When H diffusion along the coincidence interface of Ru(0001) with β-Si3N4(0001) (25:3 coincidence cell, rotation angle 30°, Si3N4 strained by 2.6% and 2.6%) is calculated with PBEsol (remark: the same calculation in r2SCAN missed its lab check; an idealized interface), the activation energy for migration of interstitial H along [2-1-10] is 0.92 eV and the activation energy for migration of interstitial H along [01-10] is 0.92 eV.
When H diffusion along the coincidence interface of Cu(111) with N-terminated wurtzite AlN(000-1) (matched at 13:9 surface cells, rotated by 13.9°, AlN strained by -2.2% and -2.2%) is calculated with PBEsol (remark: the same calculation in r2SCAN missed its lab check; an idealized interface; some host atoms leave their sites in the lowest form; the cell's two interfaces act on each other across the thin layer), the activation energy for migration of interstitial H along [-101] is 0.96 eV and the activation energy for migration of interstitial H along [1-21] is 0.96 eV.